DFT results

Formula & Case & Functional & Remark & Shortest bond length Si-N [Å] & Longest bond length Si-N [Å] & Bond length Si-F (to the adsorbate) [Å] \\
\hline
bare β-Si3N4(0001) & surface Si atom (bonded to 3 N, and to F of the adsorbate; 0.4 Å below the adsorbate-free surface's top heavy atom) beside intact adsorbed SF6, coverage 0.67 per nm² & r2SCAN+rVV10 & the surface is metastable, as it has a lower form; at best metastable, as a reacted form is lower & 1.60 & 1.76 & 1.92 \\